First-principles data

Within HSE06, Ag on Si's site in beta-Si3N4 (P63/m) (charge +1, spin 2, about Cs symmetry) (remark: the ground state is unsure) is found to have a total spin population on the Ag atoms of 0.62 electrons, a total spin population on the N atoms of 3.34 electrons and a total spin population on the Si atoms of 0.04 electrons.